Calculated properties

r2SCAN with HSE06 band edges run on cubic diamond (C), Se_C (remark: an unsure finite-size correction) finished: zero phonon line (hole capture at charge +1) = 2.85 eV, relaxation energy (hole capture at charge +1) = 0.65 eV, mean phonon energy (hole capture at charge +1) = 93 meV, lower bound on the Huang Rhys factor (hole capture at charge +1) = 6.9, classical barrier to nonradiative capture (hole capture at charge +1) = 1.89 eV, emission width at 300 K (hole capture at charge +1) = 0.59 eV
r2SCAN+rVV10 run on pristine Rh(111), P atom (bonded to 3 H, and to Rh of the surface) of intact adsorbed PH3, at a coverage of 1.01/nm² (remark: at best metastable, as a reacted form is lower) finished: bond length P-H = 1.41 Å, bond length P-Rh (to the surface) = 2.19 Å, height above the adsorbate-free surface's top heavy atom = 2.4 Å
r2SCAN ΔSCF run on alpha-Al2O3 (space group R-3c), Tc_Al, charge -2, atom: O with 3 Al at 1.77 to 1.89 Å and 1 Tc at 2.15 Å, 2.1 Å from the defect (remark: such values missed their lab check) finished: core-level O 1s binding-energy shift (relative to the perfect crystal) = -1.66 eV, initial-state part of the O 1s shift (relative to the perfect crystal) = -1.54 eV, final-state (screening) part of the O 1s shift (relative to the perfect crystal) = -0.12 eV
ωB97M-V/C-PCM//B3LYP-D4 run on breaking of the In-As bond in a cluster model of InAs, In(OH)2(H2O)-AsH2, on reaction with H2SO4 in the aqueous phase, reactants plus 3 explicit H2O, preformed etchant complex conc. 1 M, incoming group attaches to the metal first (remark: this method missed its lab check; the change with temperature is unreliable; the metal has fewer neighbors than in many solids, so may react far more easily than its film; the metal may hold too few waters; ωB97M-V's barriers on metals are below measured ones) finished: log10 of the Eyring rate per bond in s⁻¹ (80 °C, 1 mol/L of preassociated etchant) = -3.2, log10 of the Eyring rate per bond in s⁻¹ (160 °C, 1 mol/L of preassociated etchant) = -0.3
PBEsol ΔSCF on HSE06 geometries run on amorphous HfO2 on amorphous Al2O3, O atom (bonded to 3 Hf at 2.03 to 2.24 Å; 1.8 Å from the defect's centre; 2.5 Å into the amorphous HfO2 from the interface) at an O vacancy (charge +1; spin moment 1 μB; 4.1 Å into the amorphous HfO2 from the interface) in a stack (remark: atoms' shifts narrowly missed their lab check; one small model of the interface; includes a wider rearrangement of the stack) finished: initial-state part of the O 1s shift (relative to the mean line inside the amorphous HfO2 without the defect) = 0.66 eV, final-state (screening) part of the O 1s shift (relative to the mean line inside the amorphous HfO2 without the defect) = -0.05 eV
r2SCAN run on Ti-doped polar orthorhombic ZrO2 (Pca2₁) with Ti on 9.38% of cation sites, fully relaxed, single Zr29Ti3O64 SQS (remark: not checked against measurements) finished: theoretical band gap (counting any defect levels) = 3.50 eV
transition-state theory on r2SCAN+rVV10 run on amorphous SiO2 with 4.1 OH per nm², reaction O-H* + Ru(EtCp)2 → O-Ru(EtCp)* + EtCpH (Ru(EtCp)2 = bis(ethylcyclopentadienyl)ruthenium) at a full inhibitor layer of (diethylamino)trimethylsilane (bound by SiMe3(NEt2) + H* → SiC3H9* + C4H11N; 2.8 per nm²), 1.45 nm² cell, gas at 10 Pa (remark: not checked against measurements; from a constrained structure, not a true saddle; one patch of a glass that a learned potential made; the slab has a lower form; with estimated vibrations) finished: log10 of the prefactor of the reaction from the adsorbed state in s⁻¹ (250 °C) = 11.1, log10 of the rate constant of the reaction from the adsorbed state in s⁻¹ (250 °C) = -42.2
r2SCAN+rVV10 run on amorphous Si2N2O surface model with NH2, OH and NH groups at respective areal densities of 1.7, 3.4 and 3.4 nm⁻², reaction O-H* + GeH4 → O-GeH3* + H2, A = 1.18 nm² per cell (remark: this method missed its lab check on barriers; its edge-sharing tetrahedra may be unusually reactive; one patch of a glass that a learned potential made; the slab has a lower form) finished: activation barrier (from the adsorbed state) = 1.65 eV, transition-state energy (relative to the separated reactants) = 1.36 eV
optB88-vdW on rev-vdW-DF2 geometries run on bare W(110), ordered monolayer of the alkyne C20H38 (R-C≡CH → RCC* + ½ H2, R = octadecyl), 3.54 molecules per nm², 1 per cell (remark: this kind of calculation missed its lab check; such changes were mostly too negative; noisy by about 0.05 eV) finished: change in work function on coating = -1.04 eV
ωB97M-V/SMD//B3LYP-D4 with no outer waters run on [Cu(CH4N2S)(H2O)5]²⁺(aq), octahedral, doublet, ligand bound by 1 S; ligand, in any protonation state: thiourea (remark: a structure keeps a stray imaginary mode) finished: intrinsic atomic orbital charge on Cu = 1.34 e, intrinsic atomic orbital charge on the thiourea ligand = 0.23 e, mean intrinsic atomic orbital charge per water ligand = 0.08 e, intrinsic atomic orbital charge on the most positive H = 0.438 e, spin population on Cu = 0.72
HSE06 (partly with r2SCAN force constants) + T-matrix and Boltzmann transport run on zinc-blende InAs, Se_As, +1 charge state, 1 × 10²⁰ defects per cm³, excluding phonon scattering by free carriers (remark: the same calculation in r2SCAN missed its lab check on dopants that give free carriers; the defect's scattering is probably a little low) finished: lattice thermal conductivity at 300 K (free paths limited by boundaries to 20 nm) = 3.27 W/(m K), lattice thermal conductivity at 300 K (free paths limited by boundaries to 100 nm) = 7.35 W/(m K), lattice thermal conductivity at 300 K (free paths limited by boundaries to 1000 nm) = 15.4 W/(m K)
optB88-vdW//rev-vdW-DF2 run on surface reaction TiBr4(ad) → TiBr3(ad) + Br(ad) on the Si termination of C54-TiSi2(111) in the presence of 17.6 preadsorbed Ti atoms per nm², in-plane cell area 1.36 nm² (remark: the same calculation in rev-vdW-DF2 missed its lab check on clean surfaces' barriers; the program warned about an electronic state; it may split as it lands) finished: activation barrier from the adsorbed reactant = 0.10 eV
HSE06//r2SCAN+rVV10 run on Si(111), each top Si atom capped by one H, after adsorption of 3.5 H nm⁻², reaction H(g) → H(surface), surface area of 1.15 nm² per cell (remark: r2SCAN+rVV10 missed its lab check on metals; a rebuilt layer, which a real surface needn't reach) finished: mean reaction energy (from zero up to this coverage) = -1.99 eV
RPBE + defect scattering theory run on ScSi (space group Cmcm), C_i (remark: not checked against measurements) finished: residual resistivity in the dilute limit (averaged over directions) = 36.9 μΩ cm per at.%
LAK on r2SCAN geometries run on amorphous oxide with a metal composition of In:Ga:Zn = 4:1:1, In atom (bonded to 5 O at 2.05 to 2.30 Å), quenched, defect-free, sample ID 4 (remark: such values missed their lab check, which had only other elements; a learned potential made the glass; the sign means little, as η is near 1) finished: quadrupole coupling C_Q of ¹¹⁵In = 272 MHz
PBEsol on r2SCAN geometries run on MoSi2 (space group I4/mmm), Ge migration by the interstitial mechanism (remark: not checked against measurements; may not be converged with the cell's size; a lower, disordered structure isn't counted) finished: solution energy at the highest saddle (against bulk Ge) = 6.66 eV